Relaxed structures from a DFT study of these cases:
- C on O's site with added H near the interface of amorphous SiO2 on amorphous InGaZnO4
- C on O's site near the interface of amorphous SiO2 on amorphous InGaZnO4

They can include metastable forms and reference structures, such as a clean host or a free molecule. Learned potentials proposed many of the starting structures, and made any amorphous part.

A periodic cell (CGa20HIn20O149Si35Zn20, charge +3), relaxed in r2SCAN:
246
Lattice="11 0 0 0 11 0 0 0 26.3236" pbc="T T T"
O 6.851 4.585 0.009
Si 9.298 10.172 0.057
O 7.607 10.04 0.23
O 4.566 10.365 0.322
O 9.768 0.627 0.435
O 6.682 1.958 0.46
Zn 0.528 5.872 0.459
O 1.589 7.556 0.533
Zn 8.806 2.196 0.552
O 4.602 3.839 0.589
Ga 6.216 0.214 0.69
O 2.055 2.615 0.717
O 1.906 10.501 0.808
In 5.412 5.858 0.935
O 9.659 6.067 1.041
O 10.047 9.127 1.084
O 6.79 7.433 1.158
Ga 0.864 8.973 1.78
Zn 2.931 4.022 1.896
In 8.801 7.649 1.935
O 9.006 3.437 2.021
In 1.682 1.184 2.173
O 1.037 4.934 2.209
Zn 4.369 9.655 2.435
O 5.947 10.985 2.481
O 4.213 5.605 2.666
Ga 10.559 3.913 2.824
O 2.521 8.674 2.816
O 0.561 10.533 3.115
O 5.901 3.104 3.152
O 10.76 7.751 3.197
Zn 7.758 2.815 3.279
O 3.346 0.111 3.36
O 0.372 2.356 3.396
O 3.089 2.714 3.369
Zn 3.474 7.181 3.618
O 8.141 8.773 3.578
Zn 7.425 10.545 3.667
Ga 5.413 4.725 3.822
Zn 0.649 6.159 3.8
In 4.917 1.42 3.867
O 6.925 5.806 3.922
O 8.441 1.161 4.052
O 4.954 8.462 4.07
Ga 2.059 10.024 4.125
Zn 6.688 7.686 4.347
O 10.101 4.857 4.461
In 10.475 0.886 4.604
O 2.207 6.459 4.916
In 9.817 8.413 4.968
Ga 2.399 2.462 5.054
O 6.167 0.164 5.168
O 1.523 0.886 5.377
O 4.625 4.864 5.485
O 7.096 3.383 5.62
In 8.075 5.315 5.607
O 1.667 9.236 5.668
Zn 5.129 9.562 5.686
O 4.173 2.179 5.821
O 9.877 10.259 5.791
O 8.005 7.524 6.017
In 7.729 1.395 6.135
O 1.696 3.807 6.142
Zn 10.666 3.903 6.137
Ga 2.922 5.205 6.108
O 9.798 2.144 6.333
O 10.981 7.227 6.357
Ga 5.48 3.611 6.698
Ga 1.757 7.706 6.654
O 3.806 10.386 6.843
O 5.606 8.344 7.231
In 1.585 10.812 7.186
O 9.332 5.098 7.305
Ga 4.384 1.056 7.37
O 3.048 6.543 7.39
O 6.51 5.149 7.506
O 6.07 1.843 7.638
O 7.664 10.478 7.555
Ga 7.416 8.509 7.675
Zn 9.668 10.17 7.736
Zn 5.068 6.512 7.777
Ga 10.095 6.773 7.897
O 4.016 3.994 7.982
O 2.738 1.366 8.224
O 1.861 8.884 8.276
O -0.001 0.298 8.415
Zn 10.155 2.016 8.361
O 9.202 8.328 8.4
Ga 2.426 3.132 8.583
Ga 7.858 4.356 8.604
In 3.958 9.296 8.714
O 8.313 2.558 8.805
O 0.594 3.398 8.791
Ga 6.793 0.449 8.898
O 0.447 6.358 9.085
O 4.994 0.093 9.191
O 4.432 7.421 9.577
O 6.992 8.423 9.669
Ga 10.853 4.764 9.797
Zn 4.73 4.247 9.938
O 9.045 5.057 9.891
In 2.567 6.274 9.998
Zn 1.106 9.219 10.09
O 6.626 4.364 10.176
O 7.829 0.253 10.354
O 3.245 2.999 10.357
O 2.887 10.06 10.594
In 3.646 0.971 10.755
Ga 5.701 7.918 10.811
In 8.62 9.181 10.769
O 10.533 9.996 10.817
In 7.7 2.344 10.955
O 9.752 2.162 11.359
Ga 7.899 5.44 11.36
O 1.739 7.814 11.405
O 0.456 4.709 11.531
Ga 10.747 0.657 11.637
O 5.701 1.759 11.624
Zn 1.873 3.388 11.7
O 8.712 7.051 11.721
O 1.419 1.434 11.877
O 6.01 6.356 11.996
O 5.009 8.912 12.128
O 8.019 3.967 12.486
Zn 10.104 3.626 12.668
In 0.514 6.625 12.677
In 2.982 9.263 12.659
O 7.778 9.454 12.698
O 3.758 0.72 12.949
C 5.17 6.141 12.945
O 4.54 5.058 13.006
Si 5.268 1.351 13.175
O 10.134 10.964 13.322
O 2.509 3.588 13.537
Zn 8.661 7.859 13.504
Zn 8.181 0.16 13.564
O 2.319 6.293 13.588
H 4.914 6.948 13.629
O 10.584 8.29 13.623
O 10.152 5.412 13.729
Ga 6.012 9.312 13.674
O 6.209 0.159 13.765
O 1.512 10.18 13.852
In 1.923 1.507 14.011
Si 3.086 4.986 14.06
Si 10.955 9.789 14.129
O 5.317 2.607 14.153
O 10.94 2.575 14.167
O 8.342 1.892 14.396
In 7.052 3.583 14.404
O 4.249 9.13 14.538
O 7.008 8.023 14.665
O 6.563 5.474 14.864
Si 9.703 2.373 15.171
Si 9.874 5.338 15.314
O 3.615 5.214 15.546
O 9.125 3.887 15.614
Si 7.214 6.72 15.637
O 8.847 6.534 15.692
O 10.43 9.896 15.66
O 2.379 1.754 15.935
O 0.246 5.38 16.121
Si 4.213 9.504 16.143
O 10.035 1.393 16.387
O 5.545 10.404 16.35
O 2.894 10.284 16.624
O 8.07 10.66 16.597
Si 9.673 10.838 16.741
O 4.384 8.187 17.039
O 4.643 3.514 17.103
Si 3.709 4.819 17.119
O 6.701 6.946 17.127
Si 2.635 0.802 17.191
Si 6.662 0.017 17.331
O 6.455 1.626 17.465
O 2.201 4.645 17.69
Si 0.711 5.279 17.671
Si 5.329 7.243 17.941
O 3.934 1.22 18.086
Si 5.106 2.322 18.074
O 4.475 5.883 18.071
O 1.401 0.843 18.219
O 0.663 6.803 18.22
O 10.157 10.525 18.232
O 10.664 4.353 18.481
O 6.574 10.376 18.808
Si 0.079 0.57 19.079
O 10.176 1.893 19.294
O 5.813 7.914 19.338
O 5.418 2.937 19.535
O 2.621 7.962 19.56
Si 1.16 7.271 19.68
Si 10.409 3.407 19.777
Si 5.891 9.445 19.933
O 4.342 9.806 20.25
O 3.18 4.031 20.446
O 0.184 8.328 20.424
O 0.463 10.954 20.502
O 9.128 3.934 20.635
O 1.282 5.933 20.563
O 0.719 3.401 20.718
Si 4.739 3.77 20.735
Si 3.35 8.671 20.827
O 5.41 5.236 20.947
Si 1.798 4.516 21.111
Si 0.67 9.598 21.331
O 6.65 9.64 21.335
O 4.081 7.512 21.697
O 2.223 9.378 21.735
O 4.883 2.937 22.107
Si 5.077 6.317 22.106
Si 8.804 3.907 22.219
O 7.492 3.026 22.539
O 6.478 6.975 22.519
O 1.947 4.72 22.704
O 10.868 9.734 22.707
O 8.912 8.031 22.819
Si 6.754 10.341 22.805
O 6.07 0.8 22.898
O 8.569 5.395 22.854
Si 6.083 2.397 23.033
O 10.138 3.386 22.971
O 8.352 10.604 22.998
Si 7.918 6.831 23.186
O 4.415 5.517 23.38
Si 9.438 9.473 23.353
Si 2.944 5.062 23.911
O 6.124 9.433 23.977
Si 10.539 3.449 24.533
O 5.75 2.861 24.559
O 0.699 2.354 24.796
O 2.955 3.707 24.812
O 2.414 6.354 24.773
O 7.71 6.86 24.817
O 9.621 9.492 24.956
O 10.893 4.934 25.147
O 2.82 9.136 25.104
O 2.947 0.96 25.186
O 9.097 3.2 25.285
Si 2.19 2.408 25.422
In 6.373 8.368 25.641
In 8.73 5.252 25.749
Si 2.796 7.618 25.721
Si 3.042 10.518 25.946
Si 5.902 3.262 26.109
O 4.36 7.371 26.22

A periodic cell (CGa20HIn20O149Si35Zn20, charge -1), relaxed in r2SCAN:
246
Lattice="11 0 0 0 11 0 0 0 26.3236" pbc="T T T"
O 4.761 10.309 0.025
Si 9.31 10.072 0.098
O 7.619 9.978 0.158
O 9.764 0.551 0.385
O 6.729 1.903 0.409
O 1.54 7.491 0.509
Zn 8.849 2.144 0.629
O 4.635 3.76 0.566
Zn 0.455 5.788 0.589
Ga 6.281 0.167 0.715
O 2.159 2.519 0.714
O 2.112 10.459 0.788
In 5.411 5.806 0.937
O 9.553 6.036 0.988
O 6.677 7.459 1.146
O 9.99 9.046 1.179
In 8.658 7.564 1.948
Ga 0.905 8.721 1.919
Zn 2.987 3.904 1.975
In 1.885 1.018 2.186
O 9.036 3.255 2.176
O 1.055 4.748 2.192
O 6.054 10.798 2.47
O 4.299 5.426 2.668
Zn 4.603 9.402 2.691
O 2.672 8.474 2.828
Ga 10.677 3.636 2.872
O 5.998 2.893 3.124
O 10.914 7.482 3.086
O 0.721 10.27 3.111
O 0.434 2.032 3.31
O 3.502 10.94 3.3
O 3.132 2.543 3.403
Zn 7.853 2.529 3.492
Zn 3.645 7.016 3.739
O 8.174 8.589 3.692
Ga 5.565 4.551 3.784
O 7.033 5.67 3.892
Zn 0.774 5.923 3.932
Zn 7.398 10.326 3.874
In 5.023 1.247 3.951
O 8.568 0.853 4.213
O 5.128 8.235 4.199
Ga 2.225 9.874 4.157
O 10.336 4.552 4.498
In 10.642 0.63 4.663
Zn 6.838 7.446 4.849
In 9.968 8.211 4.82
O 2.41 6.148 4.903
Ga 2.552 2.243 5.145
O 6.121 10.934 5.23
O 1.775 0.578 5.348
O 4.781 4.66 5.443
In 8.381 4.972 5.406
O 7.288 3.17 5.517
O 2.671 9.014 5.694
O 10.745 9.835 5.753
O 4.283 1.978 5.852
O 8.613 6.983 5.863
Zn 5.008 9.357 5.905
O 0.202 7.013 6.113
O 1.841 3.602 6.184
O 10.116 1.886 6.309
Ga 3.14 4.994 6.266
In 7.93 1.297 6.351
Zn 10.871 3.685 6.351
Ga 1.898 7.552 6.54
Ga 5.604 3.536 6.72
O 6.259 8.01 6.808
O 8.28 10.45 7.171
In 1.984 10.495 7.228
O 9.444 4.79 7.292
O 3 6.388 7.421
Ga 10.005 6.642 7.521
O 4.245 10.236 7.487
Ga 4.48 1.056 7.588
O 6.142 1.861 7.586
O 6.646 4.921 7.567
Zn 10.093 9.817 7.613
Ga 7.54 8.891 7.792
O 3.987 3.901 7.873
O 2.707 1.312 8.053
Zn 5.785 6.619 8.183
O 1.611 8.62 8.205
Zn 10.36 1.671 8.345
O 9.207 8.156 8.281
O 0.324 0.007 8.46
O 8.473 2.226 8.454
Ga 2.397 3.047 8.474
Ga 7.962 4.048 8.602
O 0.551 3.285 8.698
O 0.329 6.198 8.804
O 4.504 7.76 9.197
Ga 6.757 1.537 9.432
In 2.322 6.916 9.436
O 6.867 9.4 9.437
In 4.743 9.734 9.592
O 4.973 0.823 9.65
Ga 10.803 4.69 9.675
O 6.58 3.376 9.913
Zn 4.778 4.156 10.007
O 8.972 4.832 9.952
Zn 0.935 9.637 9.999
O 6.632 6.496 10.191
O 3.043 2.958 10.254
C 3.603 5.656 10.686
O 2.87 10.111 10.68
In 8.35 9.71 10.831
O 10.303 10.371 10.827
O 7.634 0.775 10.867
Ga 5.004 6.988 10.896
In 3.139 1.094 11.049
Ga 8.02 5.887 11.2
O 1.373 8.045 11.153
O 0.521 4.945 11.355
O 9.778 2.512 11.473
Zn 2.357 4.238 11.541
O 9.09 7.289 11.687
In 7.741 2.728 11.819
H 3.416 5.824 11.756
Ga 10.578 0.89 11.861
O 1.277 1.561 12.029
O 4.827 8.546 11.971
O 5.723 2.493 12.392
In 0.168 6.883 12.403
O 7.524 4.708 12.536
Zn 10.619 3.812 12.671
In 2.731 8.828 12.719
O 7.591 9.461 12.747
O 3.626 1.09 13.111
O 9.942 0.012 13.427
O 4.518 5.614 13.413
O 2.333 4.121 13.517
O 2.151 6.809 13.476
Zn 8.542 7.907 13.52
Ga 5.796 9.166 13.49
Zn 7.932 0.205 13.644
Si 5.14 1.51 13.577
O 5.963 0.1 13.678
O 10.216 5.47 13.688
O 10.416 8.356 13.779
O 1.402 10.098 13.756
In 1.907 2.017 14.035
O 8.218 2.093 14.011
In 5.933 4.215 13.959
Si 3.039 5.543 14.047
O 10.85 2.641 14.195
Si 10.869 9.856 14.171
O 6.736 7.762 14.416
O 4.118 9.158 14.486
O 5.135 2.478 14.844
Si 9.447 2.527 15.004
Si 9.765 5.425 15.238
O 8.7 6.633 15.523
O 9.075 4.002 15.572
O 6.416 5.283 15.596
O 3.17 5.591 15.663
Si 7.045 6.722 15.654
O 10.42 10.045 15.739
O 2.099 1.995 16.019
Si 4.062 9.638 16.052
O 0.076 5.595 16.164
O 9.675 1.533 16.258
O 5.385 10.535 16.287
O 2.755 10.481 16.467
O 7.902 10.705 16.502
Si 9.502 10.982 16.673
Si 2.478 0.945 17.146
O 4.359 3.705 17.129
Si 3.514 5.063 17.14
O 6.627 7.407 17.061
O 4.183 8.404 17.08
Si 6.512 0.141 17.247
O 6.312 1.742 17.406
Si 0.55 5.466 17.687
O 2.049 4.871 17.843
Si 5.23 7.466 17.877
O 3.797 1.345 18.022
Si 4.957 2.471 17.955
O 4.424 6.079 18.029
O 1.284 0.847 18.238
O 9.916 10.731 18.21
O 0.529 6.977 18.293
O 10.506 4.549 18.528
O 6.451 10.508 18.742
Si 10.926 0.672 19.061
O 10.097 2.042 19.294
O 5.691 8.056 19.331
O 5.344 3.021 19.444
O 2.573 8.112 19.592
Si 1.133 7.376 19.721
Si 10.315 3.554 19.781
Si 5.845 9.579 19.903
O 4.324 9.951 20.349
O 0.272 0.02 20.492
O 3.115 3.983 20.458
O 0.144 8.387 20.505
O 1.347 6.036 20.589
O 0.636 3.527 20.701
Si 4.696 3.804 20.68
O 9.073 4.055 20.716
O 5.274 5.311 20.87
Si 3.316 8.802 20.863
Si 1.77 4.574 21.099
Si 0.599 9.703 21.348
O 6.71 9.739 21.254
O 4.037 7.619 21.725
O 2.169 9.544 21.729
O 4.943 2.97 22.043
Si 5.015 6.375 22.059
Si 8.8 3.926 22.302
O 6.478 6.94 22.403
O 7.523 2.988 22.569
O 1.916 4.718 22.697
O 10.82 9.791 22.738
O 8.897 8.005 22.841
Si 6.738 10.325 22.781
O 6.054 0.79 22.887
Si 6.085 2.389 23.018
O 10.144 3.397 23.02
O 8.518 5.377 23.03
O 8.319 10.569 23.099
Si 7.84 6.856 23.223
O 4.38 5.547 23.329
Si 9.422 9.44 23.417
O 6.078 9.317 23.833
Si 2.924 5.06 23.897
O 5.747 2.852 24.534
Si 10.568 3.43 24.59
O 2.376 6.351 24.724
O 0.743 2.345 24.813
O 2.972 3.698 24.784
O 7.564 6.907 24.828
O 9.68 9.379 25
O 3.001 0.931 25.101
O 2.837 9.087 25.067
O 10.908 4.926 25.168
Si 2.251 2.37 25.424
O 9.14 3.164 25.35
In 8.703 5.261 25.647
Si 2.752 7.582 25.714
In 6.191 8.448 25.655
Si 3.158 10.485 25.879
Si 5.938 3.211 26.099
O 4.305 7.291 26.206
O 6.867 4.552 26.298

A periodic cell (CGa20HIn20O149Si35Zn20, charge +1), relaxed in r2SCAN:
246
Lattice="11 0 0 0 11 0 0 0 26.3236" pbc="T T T"
O 4.765 10.265 0.04
Si 9.326 10.072 0.136
O 7.635 9.963 0.204
O 6.747 1.871 0.399
O 9.794 0.53 0.507
O 1.544 7.452 0.503
Zn 8.847 2.123 0.591
O 4.67 3.714 0.573
Zn 0.453 5.75 0.577
Ga 6.277 0.144 0.728
O 2.168 2.485 0.732
O 2.115 10.415 0.803
In 5.403 5.774 0.884
O 9.544 5.979 0.981
O 6.641 7.443 1.137
O 10 9.001 1.181
In 8.628 7.528 1.881
Ga 0.894 8.68 1.892
Zn 2.986 3.855 1.973
In 1.863 0.976 2.181
O 9.028 3.187 2.186
O 1.035 4.686 2.188
O 6.011 10.764 2.483
O 4.277 5.383 2.629
Zn 4.566 9.358 2.665
O 2.663 8.431 2.826
Ga 10.667 3.568 2.863
O 5.98 2.798 3.123
O 10.925 7.432 3.067
O 0.699 10.219 3.132
O 3.468 10.904 3.332
O 0.46 1.995 3.376
Zn 7.829 2.422 3.446
O 3.13 2.508 3.446
Ga 5.523 4.47 3.721
Zn 3.629 6.955 3.704
O 8.147 8.506 3.663
Zn 7.369 10.242 3.823
O 6.972 5.6 3.886
Zn 0.751 5.859 3.874
In 4.992 1.188 3.991
Ga 2.207 9.813 4.148
O 8.534 0.766 4.203
O 5.093 8.195 4.209
O 10.308 4.483 4.496
In 10.607 0.555 4.649
Zn 6.818 7.396 4.801
In 9.954 8.129 4.775
O 2.37 6.078 4.875
Ga 2.489 2.155 5.149
In 8.325 4.867 5.34
O 6.138 10.867 5.256
O 1.701 0.507 5.434
O 4.719 4.492 5.372
O 7.236 3.062 5.542
O 2.634 8.991 5.702
O 8.603 6.879 5.825
O 10.519 9.794 5.768
O 4.183 1.799 5.931
Zn 4.991 9.321 5.913
O 0.207 6.967 6.109
O 1.783 3.509 6.244
Ga 3.104 4.902 6.195
In 7.868 1.152 6.315
O 10.045 1.787 6.322
Zn 10.79 3.588 6.292
Ga 1.929 7.477 6.488
Ga 5.55 3.4 6.673
O 6.225 7.978 6.809
O 9.353 4.697 7.265
O 3.242 6.412 7.266
In 1.978 10.417 7.279
Ga 9.907 6.569 7.418
O 6.497 4.866 7.541
O 8.11 10.476 7.523
O 6.087 1.753 7.575
Zn 9.973 9.77 7.628
O 4.214 10.041 7.612
Ga 4.471 0.867 7.682
Zn 5.282 6.487 7.701
O 3.925 3.856 7.792
Ga 7.461 8.774 7.925
O 1.61 8.502 8.196
O 2.734 1.213 8.334
Zn 10.306 1.593 8.328
O 9.161 8.061 8.258
Ga 2.375 3.023 8.44
O 8.437 2.217 8.485
Ga 7.875 4.038 8.533
O 0.29 10.905 8.468
O 0.219 6.047 8.716
O 0.529 3.162 8.779
Ga 6.782 1.423 9.335
In 2.028 6.798 9.429
O 4.688 7.314 9.382
O 6.852 9.107 9.649
O 5.05 0.604 9.675
Ga 10.691 4.572 9.659
O 6.503 3.315 9.848
Zn 4.794 4.394 9.822
In 4.761 9.405 9.803
O 8.866 4.844 9.925
Zn 0.895 9.644 10.001
C 4.013 6.246 10.079
O 3.123 3.175 10.25
O 2.905 10.097 10.742
O 7.618 0.713 10.838
In 3.24 1.141 10.809
O 10.295 10.385 10.886
In 8.335 9.699 10.966
O 6.561 6.369 11.105
H 3.888 6.5 11.143
O 1.37 8.101 11.15
O 0.421 4.937 11.338
O 9.778 2.53 11.395
Ga 8.224 5.853 11.383
In 7.727 2.73 11.544
Zn 1.919 3.743 11.623
Ga 10.606 0.956 11.815
O 9.256 7.319 11.762
O 1.323 1.704 11.887
O 4.838 8.566 12.108
Ga 5.49 6.792 12.436
In 0.323 6.893 12.439
O 5.882 2.608 12.492
Zn 10.219 3.944 12.714
O 8.099 4.489 12.695
In 2.729 8.987 12.71
O 3.656 1.175 12.923
O 7.686 9.479 13.012
O 4.652 5.401 13.245
O 2.369 6.796 13.307
O 9.961 0.147 13.43
Si 5.116 1.567 13.51
O 2.39 4.074 13.469
O 6.01 0.202 13.582
Zn 8.784 7.992 13.572
Ga 5.791 9.358 13.556
O 1.458 10.414 13.747
Zn 7.98 0.315 13.845
O 10.427 5.594 13.793
O 10.659 8.499 13.788
Si 3.145 5.463 13.906
In 1.892 1.915 14.007
O 10.819 2.715 14.146
O 6.376 7.511 14.105
In 6.499 3.802 14.231
Si 10.94 10.037 14.183
O 8.163 2.203 14.315
O 4.108 9.309 14.514
O 5.077 2.398 14.865
Si 9.53 2.646 15.124
O 8.584 6.768 15.229
Si 9.796 5.602 15.262
O 3.324 5.618 15.506
Si 6.918 6.726 15.467
O 9.153 4.162 15.623
O 6.446 5.236 15.597
O 10.471 10.193 15.741
O 2.072 2.097 15.988
Si 4.066 9.776 16.088
O 10.949 5.945 16.298
O 5.46 10.587 16.268
O 9.819 1.676 16.375
O 2.764 10.632 16.456
O 7.97 10.872 16.457
Si 9.575 0.111 16.723
O 6.527 7.563 16.779
Si 3.555 5.146 17.033
O 4.379 3.778 17.095
O 4.128 8.55 17.122
Si 6.562 0.243 17.24
Si 2.47 1.084 17.154
O 6.327 1.839 17.374
O 2.067 5.025 17.689
Si 0.561 5.613 17.747
Si 5.233 7.581 17.789
O 4.476 6.171 17.902
O 3.805 1.453 18.014
Si 4.977 2.566 17.952
O 1.284 0.976 18.245
O 9.956 10.787 18.247
O 0.564 7.071 18.438
O 10.579 4.59 18.532
O 6.531 10.6 18.723
Si 10.956 0.744 19.112
O 5.825 8.12 19.203
O 10.09 2.093 19.338
O 5.404 3.12 19.418
O 2.653 8.133 19.688
Si 10.351 3.609 19.799
Si 1.208 7.423 19.857
Si 5.942 9.618 19.865
O 4.423 9.973 20.317
O 3.148 4.003 20.397
O 0.345 0.074 20.517
O 0.68 3.541 20.699
Si 4.728 3.866 20.668
O 9.125 4.151 20.73
O 1.409 6.051 20.669
O 0.241 8.439 20.65
O 5.263 5.386 20.874
Si 3.409 8.874 20.922
Si 1.827 4.566 21.112
O 6.803 9.732 21.221
Si 0.697 9.793 21.425
O 4.139 7.709 21.798
O 2.28 9.667 21.769
O 4.976 3.017 22.019
Si 5.068 6.418 22.104
Si 8.846 3.972 22.313
O 6.555 6.937 22.42
O 7.547 3.059 22.559
O 2.007 4.636 22.705
Si 6.806 10.351 22.744
O 6.114 0.815 22.787
O 10.905 9.888 22.808
O 8.974 8.051 22.863
Si 6.121 2.409 22.979
O 10.181 3.393 23.01
O 8.601 5.412 23.089
O 8.382 10.613 23.073
Si 7.917 6.902 23.247
O 4.429 5.572 23.363
Si 9.486 9.499 23.432
O 6.144 9.365 23.82
Si 2.976 5.04 23.913
O 5.764 2.807 24.511
Si 10.603 3.405 24.58
O 2.376 6.33 24.704
O 0.779 2.325 24.811
O 3.013 3.691 24.827
O 7.619 6.951 24.849
O 9.703 9.44 25.02
O 3.024 0.909 25.128
O 2.829 9.068 25.065
O 10.933 4.898 25.167
O 9.169 3.13 25.329
Si 2.281 2.353 25.435
In 8.722 5.237 25.601
In 6.198 8.452 25.631
Si 2.75 7.556 25.697
Si 3.161 10.454 25.885
Si 5.96 3.177 26.072
O 6.879 4.531 26.249
O 4.306 7.272 26.18

A periodic cell (CGa20HIn20O149Si35Zn20, charge +1), relaxed in r2SCAN:
246
Lattice="11 0 0 0 11 0 0 0 26.3236" pbc="T T T"
Si 9.321 10.088 0.124
O 4.742 10.272 0.075
O 7.63 9.976 0.2
O 6.733 1.883 0.407
O 9.788 0.548 0.492
O 1.543 7.462 0.508
Zn 8.835 2.137 0.586
O 4.659 3.735 0.574
Zn 0.449 5.767 0.573
Ga 6.27 0.153 0.73
O 2.156 2.499 0.729
O 2.081 10.418 0.799
In 5.407 5.788 0.901
O 9.542 5.994 0.986
O 6.648 7.456 1.141
O 9.999 9.024 1.176
In 8.635 7.552 1.882
Ga 0.89 8.712 1.88
Zn 2.98 3.871 1.963
In 1.841 0.995 2.174
O 9.023 3.196 2.186
O 1.03 4.708 2.194
O 6.01 10.793 2.491
O 4.263 5.402 2.638
Zn 4.557 9.391 2.648
O 2.651 8.46 2.824
Ga 10.659 3.591 2.863
O 5.969 2.827 3.14
O 10.915 7.463 3.065
O 0.686 10.25 3.13
O 3.454 10.935 3.313
O 0.454 2.021 3.383
Zn 7.815 2.433 3.437
O 3.126 2.542 3.447
Ga 5.499 4.491 3.743
Zn 3.623 6.984 3.688
O 8.136 8.538 3.66
O 6.952 5.62 3.883
Zn 0.74 5.889 3.872
Zn 7.346 10.268 3.85
In 4.974 1.213 3.993
Ga 2.198 9.847 4.142
O 8.517 0.793 4.226
O 5.085 8.223 4.193
O 10.299 4.508 4.494
In 10.597 0.579 4.656
Zn 6.796 7.417 4.79
In 9.934 8.163 4.771
O 2.364 6.131 4.888
Ga 2.479 2.193 5.144
In 8.318 4.893 5.323
O 6.099 10.892 5.266
O 1.705 0.538 5.423
O 4.7 4.548 5.401
O 7.207 3.104 5.565
O 2.653 9.022 5.693
O 8.573 6.912 5.819
O 10.582 9.802 5.764
O 4.175 1.853 5.938
Zn 4.96 9.339 5.911
O 0.177 6.978 6.087
O 1.773 3.544 6.242
Ga 3.077 4.937 6.214
In 7.86 1.201 6.341
O 10.045 1.813 6.325
Zn 10.777 3.616 6.3
Ga 1.9 7.508 6.436
Ga 5.535 3.437 6.688
O 6.178 7.98 6.816
O 9.32 4.722 7.251
O 3.158 6.432 7.316
In 1.955 10.451 7.266
Ga 9.884 6.579 7.407
O 8.136 10.453 7.428
O 6.063 1.784 7.595
O 6.453 4.897 7.595
Zn 9.991 9.765 7.618
O 4.201 10.065 7.628
Ga 4.454 0.893 7.677
O 3.907 3.903 7.837
Zn 5.261 6.522 7.762
Ga 7.452 8.787 7.885
O 1.554 8.537 8.149
O 2.72 1.231 8.314
Zn 10.283 1.605 8.338
O 9.148 8.07 8.258
O 8.41 2.241 8.463
Ga 2.363 3.027 8.457
O 0.276 10.928 8.468
Ga 7.856 4.07 8.56
O 0.219 6.024 8.673
O 0.522 3.164 8.777
In 1.985 6.85 9.34
Ga 6.744 1.495 9.365
O 4.527 7.369 9.396
O 6.829 9.157 9.592
O 5.023 0.652 9.697
Ga 10.701 4.572 9.662
Zn 4.75 4.385 9.825
In 4.753 9.468 9.799
O 6.498 3.358 9.889
O 8.894 4.838 9.924
Zn 0.909 9.686 10.027
C 3.916 6.272 10.179
O 3.121 3.182 10.265
O 7.627 0.742 10.806
O 6.621 6.387 10.829
O 2.898 10.116 10.765
In 3.256 1.16 10.877
In 8.347 9.724 10.897
O 10.309 10.42 10.884
H 3.429 6.688 11.095
O 1.383 8.074 11.101
O 0.458 4.965 11.318
O 9.789 2.548 11.402
Ga 8.216 5.859 11.36
In 7.733 2.702 11.631
Zn 1.922 3.757 11.646
Ga 10.619 0.973 11.85
O 9.242 7.312 11.754
O 1.341 1.723 11.906
Ga 5.219 6.641 11.859
O 4.854 8.513 12.063
In 0.293 6.923 12.431
O 5.832 2.569 12.459
Zn 10.243 3.956 12.697
O 8.003 4.533 12.675
In 2.764 8.985 12.735
O 7.701 9.525 12.877
O 3.654 1.154 12.987
O 4.723 5.492 13.217
O 2.392 6.8 13.284
O 9.985 0.143 13.441
Si 5.14 1.533 13.543
O 2.473 4.091 13.465
Ga 5.845 9.245 13.536
O 5.988 0.142 13.61
Zn 8.68 7.972 13.569
O 1.453 10.341 13.735
Zn 7.967 0.29 13.794
O 10.408 5.579 13.761
O 10.587 8.473 13.768
Si 3.199 5.498 13.902
In 1.911 1.942 14.031
O 10.85 2.707 14.116
In 6.346 3.964 14.128
O 8.193 2.186 14.174
Si 10.929 9.995 14.175
O 6.663 7.681 14.266
O 4.136 9.243 14.501
O 5.13 2.427 14.86
Si 9.521 2.608 15.054
Si 9.848 5.546 15.27
O 8.708 6.735 15.389
O 3.404 5.61 15.499
O 9.173 4.112 15.588
O 6.474 5.299 15.588
Si 7.045 6.768 15.574
O 10.481 10.143 15.738
O 2.099 2.06 16.005
Si 4.101 9.724 16.075
O 0.092 5.798 16.23
O 9.801 1.629 16.302
O 5.463 10.578 16.263
O 2.796 10.579 16.455
O 7.972 10.821 16.454
Si 9.574 0.074 16.697
O 6.641 7.513 16.942
Si 3.622 5.122 17.033
O 4.441 3.751 17.077
O 4.203 8.498 17.107
Si 6.573 0.202 17.242
Si 2.501 1.031 17.157
O 6.358 1.799 17.398
O 2.142 4.978 17.695
Si 0.634 5.559 17.719
Si 5.283 7.545 17.842
O 4.518 6.136 17.932
O 3.831 1.428 18.012
Si 5.008 2.537 17.953
O 1.313 0.919 18.244
O 9.959 10.78 18.225
O 0.611 7.039 18.371
O 10.629 4.575 18.526
O 6.528 10.547 18.721
Si 10.966 0.724 19.09
O 10.119 2.087 19.306
O 5.79 8.094 19.287
O 5.406 3.102 19.425
O 2.658 8.131 19.662
Si 10.372 3.596 19.788
Si 1.214 7.41 19.805
Si 5.929 9.61 19.892
O 4.41 9.98 20.34
O 3.151 3.998 20.405
O 0.325 0.06 20.507
O 1.405 6.044 20.632
O 0.231 8.424 20.588
O 0.685 3.53 20.712
Si 4.73 3.857 20.668
O 9.135 4.132 20.71
O 5.269 5.376 20.877
Si 3.396 8.863 20.911
Si 1.826 4.569 21.106
O 6.792 9.75 21.243
Si 0.675 9.766 21.393
O 4.113 7.693 21.794
O 2.254 9.639 21.755
O 4.972 3.016 22.026
Si 5.057 6.415 22.097
Si 8.845 3.972 22.293
O 6.536 6.952 22.422
O 7.547 3.058 22.546
O 1.997 4.667 22.701
O 6.106 0.826 22.822
O 10.886 9.856 22.78
Si 6.795 10.362 22.765
O 8.954 8.052 22.861
Si 6.122 2.421 22.986
O 10.176 3.402 23.006
O 8.589 5.414 23.06
O 8.372 10.618 23.093
Si 7.902 6.896 23.236
O 4.427 5.571 23.364
Si 9.475 9.495 23.427
O 6.125 9.377 23.838
Si 2.974 5.043 23.91
O 5.774 2.84 24.517
Si 10.591 3.415 24.576
O 2.38 6.326 24.721
O 0.765 2.332 24.812
O 3.006 3.686 24.814
O 7.609 6.94 24.842
O 9.705 9.443 25.016
O 3.011 0.91 25.136
O 2.828 9.07 25.072
O 10.923 4.907 25.169
O 9.155 3.144 25.325
Si 2.268 2.358 25.43
In 8.716 5.247 25.608
In 6.198 8.45 25.634
Si 2.751 7.559 25.705
Si 3.145 10.456 25.895
Si 5.953 3.195 26.081
O 4.306 7.281 26.194
O 6.881 4.539 26.282
